{"formula": "a-InGaZnO4 at a low density of 5.53 g/cm³", "case": "In atom (bonded to 5 O at 2.09 to 2.43 Å), defect-free quenched configuration #1", "xc": "r2SCAN", "remark": "such values missed their lab check, which had only other elements; a learned potential made the glass", "¹¹⁵In quadrupole coupling C_Q (eQV_zz/h) [MHz]": -189, "electric-field-gradient (EFG) asymmetry η": 0.35}